DFT results

With r²SCAN, we obtain for Cu4 Pd3 Zr2 in C2/m, No. 12 an imaginary part of the dielectric constant due to interband transitions at 3 eV of 18 and an imaginary part of the dielectric constant due to interband transitions at 5 eV of 9.8.
Calculations on Co1 La1 Sn3 in I4mm, No. 107 with r²SCAN yield an imaginary part of the dielectric constant due to interband transitions at 3 eV of 18 and an imaginary part of the dielectric constant due to interband transitions at 5 eV of 9.4.